{"formula": "Pd₂Pb", "sg": "No. 194", "case": "+2% biaxial strain in the (0001) plane", "xc": "r²SCAN", "volume per atom [Å^3/atom]": 18.5}
{"formula": "Pb₂CPNIBr", "sg": "No. 6", "xc": "MACE-MPA-0 (machine-learned potential)", "volume per atom [Å^3/atom]": 30.5}
{"formula": "CaCdSn", "sg": "P63/mmc", "xc": "PBEsol", "volume per atom [Å^3/atom]": 25.6}
{"formula": "Mn2SnGe", "sg": "I4mm", "case": "+2% biaxial strain in the (001) plane", "xc": "PBEsol", "volume per atom [Å^3/atom]": 15.1}